Simulation summary

At the DFT-LDA level, a 5-layer stack of WS2 in AbA BcB CbC BcB AbA stacking (sites lettered from the bottom, anions in capitals) (remark: not checked against measurements) shows a perpendicular separation of neighbouring atomic planes across the gap between layers 1 and 2 from the bottom of 2.941 Å, a perpendicular separation of neighbouring atomic planes across the gap between layers 2 and 3 from the bottom of 2.948 Å, a perpendicular separation of neighbouring atomic planes across the gap between layers 3 and 4 from the bottom of 2.948 Å and a perpendicular separation of neighbouring atomic planes across the gap between layers 4 and 5 from the bottom of 2.941 Å.

At the DFT-LDA level, a 5-layer-thick MoS₂ film stacked AbA-CaC-AcA-CaC-AbA (sites lettered from the bottom, anions in capitals) (remark: not checked against measurements) shows a perpendicular separation of neighbouring atomic planes across the gap between layers 1 and 2 from the bottom of 2.896 Å, a perpendicular separation of neighbouring atomic planes across the gap between layers 2 and 3 from the bottom of 2.929 Å, a perpendicular separation of neighbouring atomic planes across the gap between layers 3 and 4 from the bottom of 2.929 Å and a perpendicular separation of neighbouring atomic planes across the gap between layers 4 and 5 from the bottom of 2.896 Å.

At the optB86b-vdW level, a stack of MoSe2, MoSe2 and WSe2 (bottom to top) in AbA CaC AcA stacking (sites lettered from the bottom, anions in capitals, strained to a common lattice) (remark: not checked against measurements) shows a perpendicular separation of neighbouring atomic planes across the gap between layers 1 and 2 from the bottom of 3.167 Å and a perpendicular separation of neighbouring atomic planes across the gap between layers 2 and 3 from the bottom of 3.180 Å.

At the DFT-LDA level, a 5-layer stack of BN in Ab Bc Ab Ca Ac stacking (sites lettered from the bottom, anions in capitals) (remark: not checked against measurements) shows a perpendicular separation of neighbouring atomic planes across the gap between layers 1 and 2 from the bottom of 3.226 Å, a perpendicular separation of neighbouring atomic planes across the gap between layers 2 and 3 from the bottom of 3.232 Å, a perpendicular separation of neighbouring atomic planes across the gap between layers 3 and 4 from the bottom of 3.228 Å and a perpendicular separation of neighbouring atomic planes across the gap between layers 4 and 5 from the bottom of 3.248 Å.

At the rev-vdW-DF2 level, a 4-layer stack of WSe2 in AbA CaC AcA CbC stacking (sites lettered from the bottom, anions in capitals) (remark: not checked against measurements) shows a perpendicular separation of neighbouring atomic planes across the gap between layers 1 and 2 from the bottom of 3.185 Å, a perpendicular separation of neighbouring atomic planes across the gap between layers 2 and 3 from the bottom of 3.177 Å and a perpendicular separation of neighbouring atomic planes across the gap between layers 3 and 4 from the bottom of 3.185 Å.

At the r2SCAN+rVV10 level, monolayer WS₂ on bilayer MoS₂ in the AbA CaC AbA stacking configuration (sites lettered from the bottom, anions in capitals, strained to a common lattice) (remark: not checked against measurements) shows a perpendicular separation of neighbouring atomic planes across the gap between layers 1 and 2 from the bottom of 3.104 Å and a perpendicular separation of neighbouring atomic planes across the gap between layers 2 and 3 from the bottom of 3.123 Å.

According to rev-vdW-DF2, a 7-layer stack of H-MoTe2 in AbA BcB CaC AbA BcB CaC AbA stacking (sites lettered from the bottom, anions in capitals) (remark: not checked against measurements) has a perpendicular separation of neighbouring atomic planes across the gap between layers 1 and 2 from the bottom of 3.437 Å, a perpendicular separation of neighbouring atomic planes across the gap between layers 2 and 3 from the bottom of 3.440 Å, a perpendicular separation of neighbouring atomic planes across the gap between layers 3 and 4 from the bottom of 3.440 Å, a perpendicular separation of neighbouring atomic planes across the gap between layers 4 and 5 from the bottom of 3.440 Å, a perpendicular separation of neighbouring atomic planes across the gap between layers 5 and 6 from the bottom of 3.439 Å and a perpendicular separation of neighbouring atomic planes across the gap between layers 6 and 7 from the bottom of 3.437 Å.

According to DFT-LDA, 3-layer MoSe₂ with AbA BcB CaC stacking (sites lettered from the bottom, anions in capitals) (remark: not checked against measurements) has a perpendicular separation of neighbouring atomic planes across the gap between layers 1 and 2 from the bottom of 3.041 Å and a perpendicular separation of neighbouring atomic planes across the gap between layers 2 and 3 from the bottom of 3.041 Å.